DFT results

amorphous SiO2 with 4.1 OH per 100 Å² of surface, reaction Mo(MeCp)(CO)2(NO) → Mo(MeCp)(CO)(NO)* + CO (Mo(MeCp)(CO)2(NO) = dicarbonyl(methylcyclopentadienyl)(nitrosyl)molybdenum) at a full inhibitor layer of bis(dimethylamino)dimethylsilane (bound by SiMe2(NMe2)2 + H* → SiC4H12N* + C2H7N; 2.1 per nm²), 1.45 nm² surface unit cell, gas-phase pressure of 10 Pa / transition-state theory on ωB97M-V//r2SCAN+rVV10 (remark: not checked against measurements; an unconfirmed saddle; one patch of a glass that a learned potential made; the separated products may be too high; the slab has a lower form; with estimated vibrations) / log10 of the net rate per site in s⁻¹, ignoring competing reactions (150 °C) -14.1 / log10 of the net rate per site in s⁻¹, ignoring competing reactions (250 °C) -11.8 / log10 of the net rate per site in s⁻¹, ignoring competing reactions (350 °C) -10.2